DFT results

| Formula | System | Theory | Remark | Bond distance of the new H-N bond in the final state [Å] | Bond distance of the new Mo-O bond in the final state [Å] |
|---|---|---|---|---|---|
| β-Si3N4(0001) with mixed OH/NH termination (6.0 and 6.0 groups per nm², respectively) | reaction O-H* + Mo(NtBu)2(NMe2)2 → O-Mo(NtBu)(NHtBu)(NMe2)2* (Mo(NtBu)2(NMe2)2 = bis(tert-butylimido)bis(dimethylamido)molybdenum), A = 1.50 nm² per cell | r²SCAN+rVV10 | the slab has a lower form | 1.02 | 2.13 |